## clean Ru(0001) surface after addition of 15.9 Cl/nm², recoil ejection of Cl from the surface, single recoil event of 3.496 eV, outermost Cl knocked outward at 0° to the surface normal, 1 Cl-Ru bond to the substrate, 0.76 nm² supercell at 0 K
r2SCAN molecular dynamics results
instantaneous restoring force experienced by Cl at time 13.69 fs: 1.85 eV/Å
instantaneous restoring force experienced by Cl at time 25.8 fs: 1.90 eV/Å
instantaneous restoring force experienced by Cl at time 43.33 fs: 1.33 eV/Å
instantaneous restoring force experienced by Cl at time 68.72 fs: 0.67 eV/Å
instantaneous restoring force experienced by Cl at time 98.86 fs: 0.31 eV/Å
instantaneous restoring force experienced by Cl at time 134.59 fs: 0.11 eV/Å